First-principles data

Formula, Symmetry, System, Method, Remark, Result
gas-phase dissociative electron attachment e⁻ + Ir(acac) → Ir + acac⁻, -, acac: acetylacetonato, r2SCAN-D4//ωB97X-D3(BJ), "not checked against measurements; includes a large, rough spin-orbit shift", thermochemical threshold E_th(0 K) 0.73 eV
clean monoclinic ZrO2(-111) slab, -, "N atom (bonded to 2 C, and to Zr of the surface) of intact adsorbed pyridine, surface concentration Γ = 0.75 nm⁻²", r2SCAN ΔSCF on r2SCAN+rVV10 geometries, not checked against measurements, core-level N 1s binding-energy shift (relative to N bonded to 2 C in gaseous pyridine) 0.56 eV; initial-state part of the N 1s shift (relative to N bonded to 2 C in gaseous pyridine) 2.03 eV; final-state (screening) part of the N 1s shift (relative to N bonded to 2 C in gaseous pyridine) -1.47 eV
cubic silicon (Si), "Fd-3m, #227", "Te_Si at the ESF on the (111) plane, charge state 0", HSE06 on r2SCAN geometries (VASP), not checked against measurements, "segregation energy at the site closest to the fault plane (negative = bound) -0.069 eV; E_seg at the most stable site near the fault, negative for binding -0.109 eV"
tetragonal La2MgCu2, "P4/mbm, #127", relaxed using the r2SCAN functional, r2SCAN+SOC + Boltzmann transport with a constant mean free path, the same calculation in r2SCAN missed its lab check, "ordinary low-field Hall coefficient R_H for B ∥ a at 295 K (negative for electrons) -1.38 ×10⁻¹⁰ m³/C; R_H (ordinary, B → 0, B ∥ c, T = 295 K, negative if electron-like) -2.14 ×10⁻¹⁰ m³/C; direction-averaged ordinary low-field Hall coefficient R_H at 295 K (negative for electrons) -1.63 ×10⁻¹⁰ m³/C"
amorphous InGaZnO4 of low density (5.24 g/cm³), -, "Zn atom (bonded to 4 O at 1.92 to 2.16 Å), defect-free, quenched sample 8", HSE06 on r2SCAN geometries, "such values missed their lab check; a learned potential made the glass; the sign means little, as η is near 1", electric quadrupole interaction constant C_Q(⁶⁷Zn) -20.4 MHz
pair of neutral Al and Si atoms in vacuum, -, "lowest electronic state found, classical scattering, repulsive part of the potential, vs. center-of-mass energy", scalar-relativistic MP2, not checked against measurements, diffusion cross section at 100 eV 2.66 Å²; diffusion cross section at 300 eV 1.41 Å²; diffusion cross section at 1000 eV 0.644 Å²; diffusion cross section at 3000 eV 0.253 Å²
amorphous Si3N4 with 4.3 NH2 and 4.3 NH per 100 Å² of surface, -, "reaction N-H* + Si(nPr)Cl3 → N-Si(nPr)Cl2* + HCl (Si(nPr)Cl3 = trichloro(propyl)silane), 1.16 nm² periodic slab model", HSE06-D3(BJ)//r2SCAN+rVV10, r2SCAN+rVV10 missed its lab check on barriers; its edge-sharing tetrahedra may be unusually reactive; one patch of a glass that a learned potential made; the slab has a lower form, "E_a from the adsorbed state 0.49 eV; transition-state level, with the zero of energy at the separated reactants -0.35 eV"
"methylated amorphous SiO2 (a model of SiOCH), with 2.8 Si-CH3 and 1.4 OH per nm²", -, "reaction OH* + FC6H4NH2 → C6H5FN* + H2O, 1.45 nm² cell", r2SCAN+rVV10, one patch of a glass that a learned potential made; the slab may have a lower form, length of the new Si-N bond in the product 1.70 Å
the gas-phase dissociative ionization e⁻ + SiH3(iPr-amd) → SiH3⁺ + iPr-amd + 2 e⁻, -, "iPr-amd: N,N'-diisopropylacetamidinato", ωB97M-V//ωB97X-D3(BJ), not checked against measurements, thermochemical threshold E_th(0 K) 11.90 eV
pair of neutral K and W atoms in vacuum, -, "lowest-energy electronic solution found, vs. two non-interacting atoms", scalar-relativistic PBE0, not checked against measurements, interatomic potential at 0.3 Å 8079.0 eV; interatomic potential at 0.35 Å 5396.1 eV; interatomic potential at 0.4 Å 3714.9 eV; interatomic potential at 0.45 Å 2604.2 eV; interatomic potential at 0.5 Å 1867.4 eV; interatomic potential at 0.6 Å 1031.1 eV
reaction 4 IrAl(s) + Ir(acac)3(g) → 2 Al2O3(s) + 5 Ir(s) + 39/4 C(s) + 21/4 CH4(g), -, acac: acetylacetonate, r2SCAN+rVV10//rev-vdW-DF2, "this method missed its lab check, putting depositions too far uphill", ΔE_rxn (electronic) -18.66 eV; reaction free energy at 200 °C with each gas at 1 bar -20.79 eV; reaction free energy at 300 °C with each gas at 1 bar -21.14 eV; reaction free energy at 400 °C with each gas at 1 bar -21.48 eV
clean (100) surface of TiN, -, "reaction [C4H9S]* + Mo(NMe2)4 → NMe2* + [C4H9S]Mo(NMe2)3 (Mo(NMe2)4 = tetrakis(dimethylamido)molybdenum) at a full inhibitor layer of butanethiol (bound by BuSH → C4H9S* + ½ H2; 5.6 per nm²), less one molecule per cell,, 1.78 nm² periodic slab model", rev-vdW-DF2//r2SCAN+rVV10, "not checked against measurements; from a constrained structure, not a true saddle; its electronic state is in doubt; the reference layer relaxed to a lower form", "transition-state level, with the zero of energy at the separated reactants 3.48 eV; E_a from the adsorbed state 4.14 eV"
"amorphous Si36N22C28H54 (SiCN:H, [H] = 39 at.%)", -, "one CO2 molecule, deepest energy well in a single cell, centered 2.51 Å from the closest atom of the undisturbed matrix, with a closest contact of 2.20 Å between O and H", rev-vdW-DF2 on r2SCAN+rVV10 geometries, "not checked against measurements; the glass is a bond-switching model; for the intact gas, which may also react with the glass", E(host + dissolved gas) − E(host) − E(free gas) -0.52 eV
interstitial H near the interface of Al2O3 on As-terminated In0.5Ga0.5As(001), -, "Al2O3/In0.5Ga0.5As(001) interface 2, lower As-terminated In0.5Ga0.5As face, 1.2 Å away on the In0.5Ga0.5As side, coordinated by 1 As (q = +1) or 1 As (q = -1)", TASK, one site in one model; a metastable level in HSE06; the same calculation in HSE06 missed its lab check, +1/0 CTL relative to the In0.5Ga0.5As VBM 0.83 eV
monoclinic CuAl, "C2/m, #12", "Cu-rich by 0.2 at.%, β = 125°", PBEsol + transition-state theory with r2SCAN vibrations, the same calculation in r2SCAN missed its lab check on diffusion in compounds; leaves out a mechanism that could be faster; a lower path may exist, "E_a(D_f.u., ∥ a, 300 °C) for net transport of whole formula units, non-tracer 1.76 eV; base-10 logarithm of the formula-unit diffusion coefficient for net, non-tracer transport parallel to a, in cm²/s, at 100 °C -25.3; base-10 logarithm of the formula-unit diffusion coefficient for net, non-tracer transport parallel to a, in cm²/s, at 300 °C -16.7; base-10 logarithm of the formula-unit diffusion coefficient for net, non-tracer transport parallel to a, in cm²/s, at 400 °C -14.5"
HfZrO4, P-1, "interstitial C, an ordered alloy, in the growth that favours it most, with chemical potentials relative to the elements of 0 eV for C", r2SCAN with HSE06 band edges, a lower state may be missing; an unsure finite-size correction; not checked against measurements, "formation energy (charge +4, Fermi level at VBM) -5.49 eV"
gas-phase dissociation Ni(CO)3(thf) → Ni(CO)2(thf) + CO, -, thf: tetrahydrofuran, PBE0-D3(BJ)//ωB97X-D3(BJ), not checked against measurements, BDE at 0 K 1.10 eV
the reaction cyclo[CCCHCHCHCH]* → cyclo[CCCCHCHCH]* + H* on Mo(321), -, -, rev-vdW-DF2, this method missed its lab check, forward activation barrier from the adsorbed reactant 0.86 eV
Al-doped HfO2/SiO2 on Si(001), -, mean line of the regular Si atoms inside the amorphous SiO2 on the channel's upper face in a stack, PBEsol on HSE06 geometries, one small model of the interface; the frozen core made Si's shifts 12% too large in test molecules, 1σ site-to-site variation in initial-state ΔBE(Si 2p) 0.15 eV
hexagonal MoIr3, "P63/mmc, #194", relaxed using the r2SCAN functional, r2SCAN+SOC + Boltzmann transport with a constant relaxation time, the same calculation in r2SCAN missed its lab check on Hall coefficients for a constant mean free path; a component's sign depends on the scattering that is assumed, "ordinary low-field Hall coefficient R_H for B ∥ a at 295 K (negative for electrons) 1.61 ×10⁻¹⁰ m³/C; R_H (ordinary, B → 0, B ∥ c, T = 295 K, negative if electron-like) 4.00 ×10⁻¹⁰ m³/C; direction-averaged ordinary low-field Hall coefficient R_H at 295 K (negative for electrons) 2.41 ×10⁻¹⁰ m³/C"
gas-phase dissociative ionization e⁻ + Pt(MeCp)Me3 → Pt(MeCp)Me2 + CH3⁺ + 2 e⁻, -, -, ωB97M-V//ωB97X-D3(BJ), not checked against measurements, thermochemical threshold E_th(0 K) 11.95 eV
neutral hydrolysis of the Si–C bond of the SiC or SiCO model cluster Si(OH)3-CH2SiH3 in water, -, "1 further explicit water, in pure water, direct path with no adduct", PBE0-D3(BJ)/SMD//B3LYP-D4, this method missed its lab check, "ΔG of the reactant complex vs. separated reactants (25 °C) 9.0 kJ mol⁻¹; Gibbs energy of the transition state relative to the separated reactants (Si-O forms, Si-C breaks and H transfer, 25 °C) 187.8 kJ/mol; Gibbs free energy of the product complex relative to the separated reactants at 25 °C -57.5 kJ mol⁻¹"
reaction of GeH4 with HCOOH to form GeH3OCHO and H2 in the gas phase, -, -, transition-state theory with Eckart tunneling on ωB97M-V//ωB97X-D3(BJ), this method missed its lab check on rates, high-pressure-limit log₁₀(reaction efficiency per collision) at 100 °C -25.4; high-pressure-limit log₁₀(reaction efficiency per collision) at 200 °C -20.8; high-pressure-limit log₁₀(reaction efficiency per collision) at 300 °C -17.8; high-pressure-limit log₁₀(reaction efficiency per collision) at 400 °C -15.6
an extra Y atom in hydrogenated amorphous silicon nitride (SiN:H) with 20% H, -, "charge +2, Fermi level at mid-gap, mean over cells' lowest sites", HSE06 on r2SCAN geometries, not checked against measurements; the glass is a bond-switching model; charge or spin leaves the guest in some cells, solution energy referenced to the isolated Y atom -4.19 eV